Simulation summary

Task: estimate the DFT-r2SCAN result for W in the Cu (fcc) Σ27 (115)[1-10] symmetric tilt grain boundary (dopant on Cu site, 1.0 dopant atoms/nm²) (remark: may depend on the cell's size).
Answer: nearest-neighbor W-Cu distance (shortest) 2.55 Å, QTAIM (Bader) atomic charge of the W solute 0.58 e and expansion normal to the boundary relative to the clean boundary 0.02 Å